Ga(OH)₂⁻ formation by electron attachment to gas-phase GaH(OH)₂ with loss of a neutral hydrogen atom | r2SCAN-D4//ωB97X-D3(BJ) (remark: not checked against measurements) | thermodynamic threshold energy at 0 K: 1.30 eV
interstitial H near the interface of SiO2 on the polar faces of 4H-SiC, 7.0 Å into the 4H-SiC from interface 2, the C face, (000-1), of 4H-SiC against SiO2, bonded to 1 C + 1 Si at charge +1, bonded to 4 Si at charge -1 | HSE (remark: one site in one model; a metastable level; this method missed its lab check; includes rebonding) | E_opt(0 → +1) above E_V of 4H-SiC: -0.20 eV | ionic relaxation energy in charge state +1 after a vertical transition from charge state 0: 2.69 eV | offset ΔQ of the potential energy minima in the configuration coordinate diagram, +1/0: 3.3 amu^½ Å
Ru_n (n = 5) on an α-cristobalite SiO₂(101) slab carrying 4.9 surface NH₂ groups/nm², unreacted with the surface | r2SCAN+rVV10 (remark: this method missed its lab check; may include a change of the surface itself; the surface is metastable, as it has a lower form) | energy of the heaped or upright form less the flat-lying form: -1.94 eV
cyclo-CH(O)CH₂CHCHCHCH_ads at the Ru(10-15) surface | optB88-vdW//rev-vdW-DF2 (remark: the same calculation in rev-vdW-DF2 missed its lab check) | formation energy relative to H₂O(g), CH₄(g) and H₂(g): 4.20 eV